SmPdCd [P-62m] was studied in r²SCAN, where its avg. Bader charge (Sm) equals 1.50 e, its avg. Bader charge (Pd) equals -1.24 e and its avg. Bader charge (Cd) equals -0.26 e.